First-principles data

With r²SCAN and r²SCAN+rVV10, we obtain for PrRbTe4 [P4/nbm] a static k value of 11.2.

With r²SCAN, we obtain for HfMgO3 [R-3] a static k value of 13.9.

With r²SCAN, we obtain for Zn2MgS3 [Cmc21] a static k value of 7.7.

With r²SCAN, we obtain for TiAl10Ba3O20 [C2/m] a static k value of 11.5.

With r²SCAN and r²SCAN+rVV10, we obtain for Al2Cu2Te3Se [C2] a static k value of 9.9.

With r²SCAN and r²SCAN+rVV10, we obtain for MoOF4 [P21/c] a static k value of 4.6.

Calculations on CuLaOS [P4/nmm] with r²SCAN yield a static k value of 20.8.

With r²SCAN, we obtain for RuPSe [P21/c] a static k value of 26.3.

Calculations on GaCo2Ta2Sb [I-42d] with r²SCAN yield a static k value of 29.1.

Calculations on SrIr2O6 [P-31m] with r²SCAN and PBEsol+U yield a static k value of 22.6.

With r²SCAN and HSE06, we obtain for Cu3NaF7 [C2/c] a static k value of 6.2.

Calculations on Au2BaGeSe2S2 [C2] with r²SCAN and r²SCAN+rVV10 yield a static k value of 12.4.

Calculations on Re2K4OCl10 [I4/mmm] with r²SCAN+rVV10 and HSE06 yield a static k value of 6.7.

With r²SCAN and HSE06, we obtain for Gd2GeO5 [Pnma] a static k value of 14.3.

With r²SCAN, we obtain for CuSrSeF [P4/nmm] a static k value of 12.3.

With r²SCAN and r²SCAN+rVV10, we obtain for Al2Rb4S5 [Pna21] a static k value of 7.6.

Calculations on KZnBe3F9 [P-6c2] with r²SCAN yield a static k value of 4.5.

Experiment gives SmBO3 (phase not stated) a static permittivity of 9.3 (ceramic, microwave frequency). Calculations on SmBO3 [P-1] with r²SCAN yield a static k value of 11.6.

Calculations on Zn2SrP2 [P-3m1] with r²SCAN yield a static k value of 16.9.

With r²SCAN+U+rVV10 and HSE06, we obtain for rhombohedral CrCl3 a static k value of 5.0.

Calculations on MnFeP2O8 [Pmn21] with r²SCAN+U and HSE06 yield a static k value of 9.6.

Calculations on BaK4Si3O9 [Ama2] with r²SCAN yield a static k value of 8.3.

With r²SCAN, we obtain for CuInAl4Se8 [C2] a static k value of 8.9.

With r²SCAN+U and HSE06, we obtain for FeYF6 [Fm-3m] (remark: has imaginary modes) a static k value of 6.6.

With r²SCAN, we obtain for TbSeO3Cl [Pnma] a static k value of 8.4.

With r²SCAN+U and HSE06, we obtain for Sn2FeZnO6 [P1] a static k value of 12.7.

Calculations on In4HgP4S [R3m] with r²SCAN and r²SCAN+rVV10 yield a static k value of 14.4.

With r²SCAN, we obtain for ZrAsO4 [Cm] a static k value of 11.6.

Calculations on ZnH4P2O4 [Pmma] with r²SCAN and r²SCAN+rVV10 yield a static k value of 5.2.

Calculations on Be2Ge2AsP3 [C2] with r²SCAN yield a static k value of 11.1.

With r²SCAN, we obtain for GaCuSr2O3S [P4/nmm] a static k value of 15.1.

With r²SCAN+U and HSE06, we obtain for KCo(HCO2)3 [P6322] a static k value of 5.8.